| Compound | Space group | Functional | Result |
|---|---|---|---|
| CaYPd2Al4 | Amm2 | DFT-r2SCAN | heat of formation -0.76 eV atom⁻¹ |
| Na<sub>2</sub>GeP<sub>2</sub> | Ibam, No. 72 | DFT-r2SCAN | Ge quadrupolar coupling magnitude 6.94 MHz; highest NQR transition frequency for Ge 1.07 MHz; main component V<sub>zz</sub> of the EFG tensor at P -8.60 ×10²¹ V/m²; quadrupole asymmetry parameter for phosphorus 0.90 |
| NpSnBr<sub>6</sub> | P-31c, No. 163 | r2SCAN+U | Br 4p orbital occupancy per atom 5.3; Br 4p-band center vs. VBM (occupied states) -2.18 eV |
| RbAc2CoO5 | P4/mbm | r2SCAN+U | saturation magnetization 0.16 T |